Computed values

formula, system, theory, remark, energy relative to the polar form [meV per 5-atom cell]
α-In2Se3-type monolayer of In2SeTe2 (Se-In-Te-In-Te from the bottom), "the polar form is the one with its fourfold metal below, in a form with sixfold metals and the middle anion off-centre, on its own relaxed lattice", r²SCAN+rVV10, "not checked against measurements; rough, as the gap is nearly or fully closed", -16.01
In2Se2Te quintuple layer of α-In2Se3 type (Te-In-Se-In-Se from the top), "vs. polar structure (tetrahedral metal below), AbCaB phase with octahedral metals and centred middle anion, lattice fixed to that of the polar structure", HSE06 on r²SCAN+rVV10 geometries, not checked against measurements, 320.85
"Ga2Se3 (monolayer, structure type α-In2Se3)", "in a form with sixfold metals and the middle anion off-centre, on its own relaxed lattice", DFT (PBEsol), not checked against measurements, 111.77
GaInTe3 quintuple layer of α-In2Se3 type (Te-In-Te-Ga-Te from the top), "vs. polar structure (tetrahedral metal below), AbCaB phase with octahedral metals and centred middle anion, lattice fixed to that of the polar structure", HSE06 on r²SCAN+rVV10 geometries, not checked against measurements, 614.74
"In2Te3 (monolayer, structure type α-In2Se3)", "sixfold-coordinated metals with the central anion layer centred (AbCaB stacking), FE lattice constants", DFT (PBEsol), "not checked against measurements; the gap closes away from the polar form, so it's sensitive to the k-mesh", 126.34
"AlInSSe2 in a single α-In2Se3-type layer with bottom-up stacking Se, Al, S, In, Se", "also polar but AbBaC-stacked, fixed at the polar form's lattice parameter, the polar form having its fourfold metal underneath", DFT-LDA, not checked against measurements, 3.36
an α-In2Se3-type monolayer of AlGaSe2Te (Se-Al-Te-Ga-Se from the bottom), "the polar form is the one with its fourfold metal below, in a form with sixfold metals and the middle anion off-centre, on its own relaxed lattice", r2SCAN meta-GGA, "not checked against measurements; the gap closes away from the polar form, so it's sensitive to the k-mesh; the polar form is unstable", -107.35
monolayer Al2SeTe2 in the α-In2Se3 structure with atomic sequence Te–Al–Se–Al–Te from bottom to top, "in a form with sixfold metals and the middle anion off-centre, on its own relaxed lattice", DFT-LDA, "not checked against measurements; the gap closes away from the polar form, so it's sensitive to the k-mesh", 118.08